First-principles data

formula & system & theory & remark & isotropic component of the ¹⁷⁷Hf hyperfine tensor [MHz] & dipolar ¹⁷⁷Hf hyperfine coupling constant T (A∥ = a_iso + 2T) [MHz] \\
\hline
monoclinic hafnium oxide & substitutional Ca impurity at the Hf site neighboring a substitutional N impurity at the O site, charge +2, spin 1/2, on the O site with 3 Hf at a mean 2.08 Å, about C1 symmetry, nucleus: Hf with 6 O at 2.01 to 2.24 Å, 3.14 Å from the atom with the most spin & HSE & the isotropic part lacks core polarization & 21.2 & 2.51 \\